Computed values

Formula, Theory, Remark, Result, measured
GaP(110) with a WSi2(001) overlayer, r2SCAN+rVV10, this method failed a lab check: work of separation, work of separation 1.85 J/m², -
Ta2Se(001)/NaHoS2(0001) Schottky contact, r2SCAN+rVV10 with HSE06 band edges, this method failed a lab check: a barrier's change between two metals on one substrate; 4f levels left out, electron barrier 2.59 eV; hole barrier 0.524 eV, -
rhombohedral InSe(0001) with a BaCu4S3(010) overlayer, r2SCAN+rVV10, -, work of separation 0.353 J/m²; shortest distance across 3.44 Å; interface dipole -1.17 eV, -
InGaP2(100) [zincblende (110)] with a LaPd3(110) overlayer, r2SCAN+rVV10, -, shortest distance across 2.32 Å; interface dipole -0.353 eV, -
V(110) on HfO2(210) (polar orthorhombic hafnia structure), r2SCAN+rVV10, this method failed a lab check: a work of adhesion's change between two substrates, work of separation 2.16 J/m²; work of adhesion (at most twice the metal's surface energy) 2.16 J/m²; contact angle 105 degrees, -
Cr/InP(100), r2SCAN with HSE06 band edges, this method failed a lab check: a barrier's change between two contacts on one III–V crystal; this method failed a lab check: a barrier's change between two nitrides or other such compounds on Si or Ge, electron barrier 0.376 eV; hole barrier 0.960 eV, "Cr on InP: Schottky barrier for electrons = 0.45 eV (300 K, n-type; average where reported values spread)"
InP/In0.6875Al0.3125As on In0.75Al0.25As(001), HSE06 with spin–orbit coupling, -, electron barrier from the first layer into the second -0.0523 eV; hole barrier from the first layer into the second -0.219 eV; computed first layer's gap 1.21 eV; computed second layer's gap 0.938 eV, -
bixbyite-type Y2O3(110)/Rh(001) interface, r2SCAN+rVV10, -, spacing 2.22 Å, -
TaTe4(100)/SrZrN2(10-14) Schottky contact, r2SCAN+rVV10 with HSE06 band edges, this method failed a lab check: a barrier's change between two metals on one substrate, electron barrier 0.867 eV; hole barrier 0.280 eV, -
MoTeSe/Mo0.25W0.75S2 vdW heterojunction, r2SCAN+rVV10 with HSE06 band edges, this method failed a lab check: barrier for holes, hole barrier from the lower sheet into the upper -0.206 eV, -
SrBi2Ta2O9(100)/Mg2Ge(111) heterointerface, r2SCAN+rVV10 with HSE06 band edges, -, valence offset (film less substrate) -3.31 eV; conduction offset (film less substrate) 0.00285 eV, -
In2O3(110) (bixbyite type)/Pd(001) interface, r2SCAN+rVV10, this method failed a lab check: a work of adhesion's change between two substrates, work of separation 1.73 J/m²; work of adhesion (at most twice the metal's surface energy) 1.73 J/m²; contact angle 100 degrees, -
CaWO4(001)/BaO2(001) heterointerface, r2SCAN+rVV10 with HSE06 band edges, -, valence offset (film less substrate) -2.52 eV; conduction offset (film less substrate) -0.800 eV, -
ilmenite-type CaSnO3(0001) with a Cr3Si(111) overlayer, r2SCAN+rVV10, this method failed a lab check: work of separation, work of separation 1.57 J/m², -
V in the Al matrix (T = 400 K), r2SCAN, -, volume added per dissolved atom -3.06 Å³, -
Pnma MoGe2(001) on Im-3m W(110), r2SCAN+rVV10, -, work of separation 4.33 J/m²; shortest distance across 2.45 Å; contact potential -0.743 eV, -
Ba4As2O(001)/SiO2(110) (I-42d) heterointerface, r2SCAN+rVV10 with HSE06 band edges, -, valence offset (film less substrate) 5.98 eV; conduction offset (film less substrate) -0.716 eV, -
Ti3Se4(11-20) with a Nb(110) overlayer, r2SCAN+rVV10, -, work of separation 2.11 J/m²; shortest distance across 2.53 Å; contact potential 0.241 eV, -
"Im-3 IrP3(110) on Fd-3m Ge(110), fit 2", r2SCAN+rVV10 with HSE06 band edges, -, valence offset (film less substrate) 0.547 eV; conduction offset (film less substrate) 0.572 eV, -
cubic ZnS(110) with an YCuS2(100) overlayer, r2SCAN+rVV10, -, work of separation 0.285 J/m²; shortest distance across 2.32 Å; interface dipole -0.0540 eV, -
SnS(100) with an YH2(111) overlayer, r2SCAN+rVV10, -, shortest distance across 2.51 Å; interface dipole -0.541 eV, -
Y3TaO7(010) with an AlGaN2(100) [wurtzite (11-20)] overlayer, r2SCAN+rVV10, -, work of separation 1.48 J/m²; shortest distance across 1.74 Å; interface dipole -0.0486 eV, -
Pt5Se4(001) with an Yb(110) overlayer, r2SCAN+rVV10, -, work of separation 2.89 J/m²; shortest distance across 2.76 Å; contact potential -2.51 eV, -
TiRu(110)/monoclinic Al2O3(100) Schottky contact, r2SCAN+rVV10 with HSE06 band edges, this method failed a lab check: a barrier's change between two metals on one substrate, electron barrier 1.95 eV; hole barrier 4.68 eV, -
MgSe2(110) with a HfSiO4(101) overlayer, r2SCAN+rVV10, -, work of separation 1.28 J/m²; shortest distance across 1.96 Å; interface dipole -2.61 eV, -
Cd/GaP(110), r2SCAN with HSE06 band edges, this method failed a lab check: a barrier's change between two contacts on one III–V crystal; this method failed a lab check: a barrier's change between two nitrides or other such compounds on Si or Ge, electron barrier 1.56 eV; hole barrier 0.674 eV, -
ZrGeTe4(010) with an IrO2(100) overlayer, r2SCAN+rVV10, -, shortest distance across 2.08 Å; interface dipole 1.58 eV, -
AgGaTe2(101) with an AuSn(0001) overlayer, r2SCAN+rVV10, this method failed a lab check: work of separation, work of separation 0.758 J/m², -
CaNb2O4(010) with an Ag3Sn(100) overlayer, r2SCAN+rVV10, -, shortest distance across 3.13 Å; interface dipole 2.24 eV, -
"Ba2ZnN2(101) with a Mg2Sn(111) overlayer, lattice match 2", r2SCAN+rVV10, -, work of separation 1.39 J/m²; shortest distance across 2.03 Å; interface dipole 2.43 eV, -
I41md NbAs(101) on F-43m ScNiSb(110), r2SCAN+rVV10, this method failed a lab check: work of separation, work of separation 2.51 J/m², -
LiC(101)/MoSe2(0001) heterointerface, r2SCAN+rVV10 with HSE06 band edges, -, valence offset (film less substrate) -1.13 eV; conduction offset (film less substrate) 2.11 eV, -